Computed values

Formula & Symmetry & Theory & ΔH$_{f}$ [eV atom⁻¹] \\
\hline
TiNb$_{5}$C$_{4}$ & C2/m, monoclinic & r2SCAN meta-GGA & -0.7 \\